Calculated properties

## In5GaPBi5 [Pmm2]
PBE+D3 results
theoretical bandgap: 0.00 eV

## LiH2OCl [Cmcm]
PBE+D3 results
remark: doubtful
hole conductivity effective mass (directional harmonic mean): 1.678 m0

## NiO [R-3m], +3.6% shear strain between [11-20] and [1-100]
rigid-ion Morse (force field) results
maximum phonon frequency at Γ (simulation cell): 723.6 cm^-1
strain energy E_s: 4.319 meV per atom
shear stress τ: 4.181 GPa

## VMoSSe3 [No. 156]
LDA results
remark: doubtful
formation energy from the elements: -0.82 eV/atom

## GeSiO4 [No. 8], -3% equibiaxial strain in (100)
PBE results
largest Si–ligand distance in the first coordination shell: 1.652 angstrom

## NiAl2 [No. 164]
PBEsol results
remark: doubtful
average band velocity magnitude at E_F: 5.789 10⁵ m/s

## WNi2Al [Fm-3m], on the lattice of TiNi2Al
PBE results
remark: without LO-TO splitting
maximum zone-center phonon frequency (no LO-TO splitting): 301 cm^-1

## MnPt3 [Pm-3m], on the lattice of MnCo3
r²SCAN+rVV10 results
N(E) within ~0.2 eV of E_F: 0.562 states/eV per atom
near-E_F spin polarization: 40.22 %
largest on-site spin moment: 3.273 μB
experiment: unstrained MnPt3 (Cu3Au type, Pm-3m): ordered moment 3.6 μB (for Mn, 77 K, neutron diffraction and magnetization)